DFT results

MnV2Co4Ga [I4mm]; DFT (PBEsol) (remark: doubtful: it relaxed to a cell whose proportions differ from the given one's by over 8%); net magnetic moment 0.96 μB per atom
SnSbO2Cl [Cmcm]; DFT (PBEsol); mean electron effective mass 0.30 electron masses
CoPt2 [Cmcm], (001) facet, 9.5 Å slab; DFT (LDA) (remark: doubtful: it includes the strain energy of another functional's geometry); surface energy 2.65 J/m²
TeSe [P212121], (001) surface, 11.0 Å film; DFT (LDA) (remark: doubtful: it includes the strain energy of another functional's geometry); surface energy 0.33 J/m²
MgZn3O4 [I4/mmm], (100) surface, 8.5 Å film; r²SCAN+D4; electron affinity 3.21 eV
CaCoSb2, (101) surface slab, thickness t ≈ 8 Å (ordered-cell indices); DFT (PBEsol); lattice constant a 4.261 Å; lattice constant b 10.70 Å; mean distance to the nearest neighbour 2.673 Å; height between the outermost atoms 6.814 Å
Co2Pt2NiAl [P4mm], (110) facet, 5.7 Å slab; PET-OMat-S (machine-learned potential); surface energy 2.03 J/m²
Al3N2P [Cm]; hybrid DFT (HSE06); calculated widest gap near the Fermi level 0.975 eV; calculated gap between filled and empty levels 0.975 eV